DFT results

crystal; symmetry; system; functional; calculated band gap [eV]; measured
ScYAl2O6; R3; -; DFT (PBEsol); 4.7; -
AgCu3InBi; P-6m2; -; DFT (r2SCAN); 0.0; -
rock-salt NaF; -; under 6 GPa pressure; GW (G0W0@PBE); 11.6; NaF (NaCl structure, Fm-3m) at ambient pressure: band gap 11.6 eV
Ti2SiGe; Pmmm; shear strain of +3% between the [010] and [001] directions; DFT (LDA); 0.0; -